DFT results

| Formula | Space group | Method | Inverse range of the screening [Å⁻¹] |
|---|---|---|---|
| monoclinic NaTiS4 | #14 | a fit to the RPA's screening (on r2SCAN's bands) | 1.24 |
| tetragonal CuAl2PN4 | #121 | a fit to the RPA's screening (on r2SCAN's bands) | 1.44 |
| orthorhombic AcZrO2N | #62 | a fit to the RPA's screening (on r2SCAN's bands) | 1.43 |
| CsBe4As3 | P4/mmm | a fit to the RPA's screening (on r2SCAN's bands) | 1.23 |
| PbSnF4 | P4/mmm | a fit to the RPA's screening (on r2SCAN's bands) | 1.28 |
| triclinic MgS2O7 (magnesium pyrosulfate) | #1 | a fit to the RPA's screening (on r2SCAN's bands) | 1.39 |
| Ga16BiAs15 | P-4m2 | a fit to the RPA's screening (on r2SCAN's bands) | 1.19 |
| tetragonal Rb2PdGeO4 | #86 | a fit to the RPA's screening (on r2SCAN's bands) | 1.23 |
| monoclinic Hg2SO4 (mercury(I) sulfate) | #13 | a fit to the RPA's screening (on r2SCAN's bands) | 1.28 |
| CuBTe2 | I-42d | a fit to the RPA's screening (on r2SCAN's bands) | 1.26 |
| LiGeSeS | P-1 | a fit to the RPA's screening (on r2SCAN's bands) | 1.17 |
| monoclinic Na2TiS3 | #12 | a fit to the RPA's screening (on r2SCAN's bands) | 1.22 |
| triclinic Cs4MgS3 | #2 | a fit to the RPA's screening (on r2SCAN's bands) | 1.18 |
| Sr5Ta4O15 | P-3m1 | a fit to the RPA's screening (on r2SCAN's bands) | 1.41 |
| KSn2I4Br | I4/mcm | a fit to the RPA's screening (on r2SCAN's bands) | 1.14 |
| rhombohedral NaCdAs7O18 | #160 | a fit to the RPA's screening (on r2SCAN's bands) | 1.42 |
| rhombohedral RbTl3Cl2F2 | #166 | a fit to the RPA's screening (on r2SCAN's bands) | 1.21 |
| triclinic Na8Ti8S31 | #1 | a fit to the RPA's screening (on r2SCAN's bands) | 1.24 |
| orthorhombic SrAg2SiS4 | #23 | a fit to the RPA's screening (on r2SCAN's bands) | 1.29 |
| Al2SbP | I-42d | a fit to the RPA's screening (on r2SCAN's bands) | 1.17 |
| monoclinic Zn3Al2Sn3N8 | #7 | a fit to the RPA's screening (on r2SCAN's bands) | 1.37 |
| chalcopyrite BeSiAs2 | I-42d | a fit to the RPA's screening (on r2SCAN's bands) | 1.24 |
| trigonal BaMg2Sb2 | #164 | a fit to the RPA's screening (on r2SCAN's bands) | 1.11 |
| rhombohedral PbLa7GaAl7O24 | #146 | a fit to the RPA's screening (on r2SCAN's bands) | 1.45 |